formula	symmetry	method	mean linear CTE at 300 K [ppm/°C]	average linear thermal expansion coefficient between 300 and 1000 K [ppm/°C]	fully quasi-harmonic thermal expansion coefficient at 300 K [ppm/°C]	Grüneisen parameter γ at 300 K	thermal pressure slope α<sub>V</sub>·K<sub>T</sub> at 300 K [MPa/K]	zero-point lattice expansion ΔV/V [% of volume]
In3AlAs4	P-43m	r2SCAN+rVV10	5.0	5.5	5.1	0.65	0.95	0.33